Calculated properties

Calculations on OTi4 [P2/c, no. 13] with r2SCAN meta-GGA yield a magnetic moment of 0.0 μB per atom.
With r2SCAN meta-GGA, we obtain for Ni5Sc [F-43m, no. 216] a magnetic moment of 0.4 μB per atom.
Calculations on SrCu9Zn2 [I41/amd] with DFT (PBEsol) yield a magnetic moment of 0.0 μB per atom.
Calculations on CdHg2Se3 [Cc, no. 9] with r²SCAN+rVV10 yield a magnetic moment of 0.0 μB per atom.
Calculations on K2NdAs5O15 [Cc] with r2SCAN meta-GGA (remark: 4f moments left out) yield a magnetic moment of 0.0 μB per atom.
With r2SCAN meta-GGA, we obtain for Al2CHf4N [P-3m1, no. 164] a magnetic moment of 0.0 μB per atom.
With r²SCANh, we obtain for LiNb2O5 [P-1] (remark: the magnetic order is undecided) a magnetic moment of 0.1 μB per atom.
Calculations on AlMoO3 [P21/c, no. 14] with r²SCAN+U yield a magnetic moment of 0.0 μB per atom.